Q: What does r2SCAN+rVV10 give for HfRu6Zn in P-6m2?
A: The ΔHf is 0.03 eV/atom.

Task: estimate the PET-MAD-S 1.6 (machine-learned potential) result for PbSnS2 in Pmmn.
Answer: ΔHf -0.56 eV/atom

Q: What does r²SCAN give for MgYIr4 in F-43m?
A: The ΔHf is -0.59 eV/atom.

Task: estimate the LDA result for Zn2SnGeP4 in I-4 (remark: doubtful: it includes the strain energy of another functional's geometry).
Answer: ΔHf -0.19 eV/atom

Q: What does r²SCAN give for BaIrP in Cmce?
A: The ΔHf is -1.11 eV/atom.

Task: estimate the PBEsol result for Li2CdSiTe4 in I-42m.
Answer: ΔHf -0.48 eV/atom

Q: What does PBEsol give for Sr2Y2Au2SeS5 in Pm?
A: The ΔHf is -1.57 eV/atom.

Q: What does HSE06 give for NaSnBr3 in Cmc21 (remark: doubtful: it includes the strain energy of another functional's geometry)?
A: The ΔHf is -1.18 eV/atom.

Q: What does LDA give for Sr2Ag2TeSBr2 in Imma (remark: doubtful: it includes the strain energy of another functional's geometry)?
A: The ΔHf is -1.44 eV/atom.

Task: estimate the r²SCAN result for Hf9TaNb2O3 in P-3m1.
Answer: ΔHf -1.13 eV/atom

Q: What does PBEsol+D3(BJ) give for BaMgH4 in Cmcm (remark: doubtful: it includes the strain energy of another functional's geometry)?
A: The ΔHf is -0.47 eV/atom.

Task: estimate the HSE06 result for GeTe2 in I-42d (remark: doubtful: it includes the strain energy of another functional's geometry).
Answer: ΔHf -0.02 eV/atom

Task: estimate the HSE06 result for MnPt3Cu in Cmcm (remark: not the ground state; doubtful: it includes the strain energy of another functional's geometry).
Answer: ΔHf -0.45 eV/atom

Q: What does PBEsol give for Ba4HfRu3O12 in R-3m?
A: The ΔHf is -2.34 eV/atom.

Task: estimate the PBEsol result for Pd3MnS4 in P4_2/m.
Answer: ΔHf -0.42 eV/atom

Q: What does r2SCAN+rVV10 give for a 2D sheet of ordered GaTe0.5Se0.5 in Pnma (1 monolayer) (remark: doubtful: it includes the strain energy of another functional's geometry)?
A: The ΔHf is -0.48 eV/atom.